Simulation summary

[HSE06+D3] HfZr3I8 [R3m]: computed smallest direct gap = 0.925 eV